First-principles data

the reaction HfI4* → HfI3* + I* on Si-terminated HfSi(210) (axes b < c < a)
functional: rev-vdW-DF2
Hf-I separation at the saddle point for the dissociating bond: 3.47 Å
magnitude of the imaginary frequency at the transition state in the rigid-slab approximation: 20 1/cm
Q_ads^TS (Bader, net): -0.61 e
zero-point vibrational energy correction to the forward reaction barrier: 0.00 eV

gas-phase dissociation WCl5(NEt2) → WCl4(NEt2) + Cl
functional: B2GP-PLYP-D3(BJ)//ωB97X-D3(BJ)
remark: not checked against measurements
bond dissociation energy (BDE) at 0 K: 2.43 eV

hydroxylated α-cristobalite SiO2(101) (single silanols, 4.9 OH/nm²), reaction O-AlMe(OH)* + H2O → O-Al(OH)2* + CH4 (co-reactant's ligand exchange; following O-H* + AlMe3 → O-AlMe2* + CH4 and then O-AlMe2* + H2O → O-AlMe(OH)* + CH4; the grafted Al is bonded to one O and one OH of the surface), 1.63 nm² supercell
functional: transition-state theory on rev-vdW-DF2//r2SCAN+rVV10
remark: r2SCAN+rVV10 missed its lab check on barriers
log10 surface reaction rate constant (s⁻¹, from the adsorbed state, 400 °C): 4.0

polar orthorhombic (Pca21) ZrO2 with Ca on 6.25% of the cation sites and Ta on 12.5% of the cation sites, 0 GPa, one Zr26Ta4Ca2O64 quasirandom supercell, lowest of the unconstrained ferroelectric switching paths found, 32 formula units
functional: r²SCAN
remark: not checked against measurements
ferroelectric switching barrier: 24.4 meV per formula unit

SiO2/Si(001), added P atom (bonded to 3 Si at 2.22 to 2.28 Å; 3.9 Å into the Si from the interface) at P on Si's site with added H (charge 0; 3.2 Å into the Si from the interface) in a stack
functional: HSE06 ΔSCF
remark: atoms' shifts narrowly missed their lab check; one small model of the interface
Si-VBM-referenced P 2p3/2 binding energy E_b with single-line calibration to experiment: 128.20 eV

Ge4SeS3 (P-1, No. 2), Au substituting for Ge, ordered alloy, Wyckoff position 2i with 2 S and 1 Se neighbors at an average distance of 2.48 Å
functional: HSE
remark: a charge may not be stable
most positive stable charge: 1 e

hydroxylated ZnO (wurtzite) (0001), 5.6 bridging OH/nm^2, reaction O-InMe(dmp)* + H2O → O-In(OH)(dmp)* + CH4 (co-reactant's ligand exchange; following O-H* + InMe2(dmp) → O-InMe(dmp)* + CH4; the grafted In is bonded to one O and one OH of the surface; dmp = 3-dimethylaminopropyl), 1.08 nm² surface cell
functional: transition-state theory on rev-vdW-DF2//r2SCAN+rVV10
remark: r2SCAN+rVV10 missed its lab check on barriers; a higher saddle may lie on the way; other bonds change too; the polar slab has an unscreened field; the reference surface relaxed to a lower form
log10 k_ads→TS (k in s⁻¹) at 400 °C: 3.6

GaN (gallium mononitride) (P6_3mc, No. 186), O interstitial at an a-type TED, Burgers vector 1/3⟨11-20⟩, line along [0001], glide plane (1-100), core structure: 8 ring, one defect per 10.4 Å of line
functional: HSE06 on r2SCAN geometries
remark: the same calculation in r2SCAN missed its lab check in Si; the clean core has a lower form, which was corrected for; the core shifts or is rebuilt, so it depends on the defects' spacing
defect–dislocation interaction energy, attraction counted as positive, Fermi energy 0.65 eV above the valence band edge: 3.97 eV
defect–dislocation interaction energy, attraction counted as positive, Fermi energy 2.84 eV above the valence band edge: 4.82 eV

amorphous In-Ga-Zn oxide (In:Ga:Zn = 3:2:1), O atom (bonded to 3 In and 1 Ga at 2.09 to 2.24 Å), defect-free, quenched sample 4
functional: LAK on r2SCAN geometries
remark: such values missed their lab check; a learned potential made the glass
C_Q (e²qQ/h) of ¹⁷O: 2.57 MHz

Ga-Zn-O in the amorphous phase (Ga:Zn at. ratio 1:1), Zn atom (bonded to 4 O; 3.30 Å from the defect) at an O vacancy with one H 3.9 Å away (charge -1; as H on metal; the missing O was bonded to 3 Ga; the metals nearest to the vacant site are Ga at 1.3 Å, Ga at 1.5 Å, Zn at 1.8 Å, Zn at 3.2 Å and Zn at 3.3 Å)
functional: LAK on r2SCAN geometries
remark: such values missed their lab check; a learned potential made the glass; metals trap two of the electrons
QCC C_Q for Zn-67: 16.4 MHz

Si dangling bond with one Ge, one O and one Si neighbour near the interface of HfO2/SiO2 on (001)-oriented Si0.75Ge0.25 strained to Si, 0.6 Å into the Si0.75Ge0.25 from interface 1, the upper (001) face of Si0.75Ge0.25 against SiO2, total charge +1, reaction: Si-H → bare Si + H on a nearby anion
functional: HISS
remark: one path at one site in one model; the same calculation in HSE06 missed its lab check
TS energy w.r.t. neutral passivated site + h⁺ at E_VBM(Si0.75Ge0.25): 2.38 eV
final-state total energy relative to the neutral passivated site plus a hole at the Si0.75Ge0.25 valence-band edge: 2.23 eV

pristine p(2×2)-reconstructed Ge(100) with buckled dimers, O atom (bonded to C and Al, and to Ge of the surface) of intact adsorbed AlMe2(OiPr), surface coverage 0.78 nm⁻²
functional: HSE06 ΔSCF on r2SCAN+rVV10 geometries
remark: not checked against measurements
O 1s binding energy shift relative to O bonded to C and Al in gas-phase AlMe2(OiPr): -0.13 eV